Simulation summary

In5GaAs2Sb4 in P1, neutral Ga-on-Sb antisite (site 4 of 4), 36-atom cell, from the pure elements by r²SCAN => ΔEf 1.38 eV
Sn2PbS2Se(110) surface in Cmc2_1, 17.0 Å film by HISS (remark: doubtful: the cells may differ in a second way, such as a distortion that only some of them made, so their differences needn't come from the stated change) => computed minimum vertical band gap 1.834 eV
Cu2MgSiS4 in Pmn2_1, Mo atom occupying a Mg lattice site (Mo_Mg), 1 in 4 by PBEsol => computed ε(lowest unoccupied) − ε(highest occupied) 0.254 eV
CuBO2(110) surface in I-42d, 12.2 Å film by r²SCAN => CBM depth below vacuum 3.45 eV
Mo3HfSe2Te6 in P3m1, Cl atom occupying a Te lattice site (Cl_Te) (site 5 of 6), 1 in 24 by rev-vdW-DF2 => density of states N(E) averaged over approximately EF ± 0.4 eV 0.370 states/eV per atom
WTiN2 in P3m1, neutral Ti vacancy (V_Ti) (site 2 of 2), 32-atom cell, from the pure elements by PET-OMat-S (machine-learned potential) => ΔEf 2.92 eV
Fe3Sr2O3S2 in Pbam, neutral O vacancy (V_O) (3-fold site), 40-atom cell by LDA => density of states N(E) averaged over approximately EF ± 0.4 eV 0.609 states/eV per atom, spin polarization around the Fermi energy -47.82 %, net spin magnetic moment per cell 41.13 Bohr magnetons, maximum local spin moment 3.145 Bohr magnetons
CuAu3La2 in Pmm2, Cd atom occupying an Au lattice site (Cd_Au) (next to 3 Au), 1 in 12 by r²SCAN => density of states N(E) averaged over approximately EF ± 0.4 eV 0.675 states/eV per atom
zinc-blende indium arsenide, Sr atom occupying an In lattice site (Sr_In), 1 in 16 by r²SCAN => ΔE_sub 0.15 eV
MoHfO4(110) surface in I4_1/amd, 5.3 Å film by PBEsol => γ_surf 1.78 J m-2
CoLiRb2Cl6 in P-3m1 by r²SCAN => average volume per atom 24.7 Å³/atom
BiK3As6Se12 in P-3, neutral H interstitial (H_i), 44-atom cell by PBEsol (remark: doubtful: the moment doesn't fit the electron count, so bands are partly filled on this k-mesh) => computed largest gap near EF 1.048 eV, computed ε(lowest unoccupied) − ε(highest occupied) 0.000 eV